DFT results

harmonic transition-state theory on optB88-vdW//rev-vdW-DF2 run on the reaction Ta(NH2)(HI)I3* → Ta(NH2)I3* + HI* on N-terminated ε-TaN(10-11) (remark: the same calculation in rev-vdW-DF2 missed its lab check on barriers; further bonds break past the saddle) finished: log₁₀ of the forward rate constant kf (s⁻¹) at 200 °C = 10.5, log₁₀ of the forward rate constant kf (s⁻¹) at 300 °C = 10.8, log₁₀ of the forward rate constant kf (s⁻¹) at 400 °C = 11.1, base-10 logarithm of the per-site reverse rate constant in s⁻¹ at 300 °C and unit coverages = 0.8
harmonic transition-state theory on RPBE//rev-vdW-DF2 run on SiN(CH3)2* dissociation to N(CH3)2* + Si* at the Si-terminated Mo5Si3(110) surface finished: log₁₀ of the forward rate constant kf (s⁻¹) at 200 °C = -4.1, log₁₀ of the forward rate constant kf (s⁻¹) at 300 °C = -1.3, log₁₀ of the forward rate constant kf (s⁻¹) at 400 °C = 0.6, base-10 logarithm of the per-site reverse rate constant in s⁻¹ at 300 °C and unit coverages = 3.2
harmonic transition-state theory on rev-vdW-DF2 run on the reaction (Cp)* → cyclo[CCHCHCHCH]* + H* on Ru(10-15) (remark: this method missed its lab check on barriers) finished: log₁₀ of the forward rate constant kf (s⁻¹) at 200 °C = 10.3, log₁₀ of the forward rate constant kf (s⁻¹) at 300 °C = 10.8, log₁₀ of the forward rate constant kf (s⁻¹) at 400 °C = 11.2, base-10 logarithm of the per-site reverse rate constant in s⁻¹ at 300 °C and unit coverages = 6.8
harmonic transition-state theory on optB88-vdW//rev-vdW-DF2 run on the reaction MoO2F2* → MoO2F* + F* on Mo(321) (remark: the same calculation in rev-vdW-DF2 missed its lab check on barriers; it probably has a faster way to split) finished: log₁₀ of the forward rate constant kf (s⁻¹) at 200 °C = 9.5, log₁₀ of the forward rate constant kf (s⁻¹) at 300 °C = 10.1, log₁₀ of the forward rate constant kf (s⁻¹) at 400 °C = 10.5, base-10 logarithm of the per-site reverse rate constant in s⁻¹ at 300 °C and unit coverages = 3.7, log10 of the probability of reaction per surface impingement from the gas at 300 °C = 0.0